Calculated properties

r2SCAN on r2SCAN+rVV10 geometries gives a surface Ge atom (bonded to H and 3 Ge; 0.4 Å below the adsorbate-free surface's top heavy atom) beside the adsorbed product of the step MeOH → OMe* + H* (MeOH dissociates at a bond to H) on adsorbate-free Ge(100) with buckled Ge-Ge dimers in a p(2×2) arrangement (adsorbed at an areal density of 0.78/nm²) (remark: the product may have lower forms) a ground-state Bader charge of Ge of 0.28 e and a net Bader charge of the core-ionized germanium atom, core-hole charge included of -0.01 e.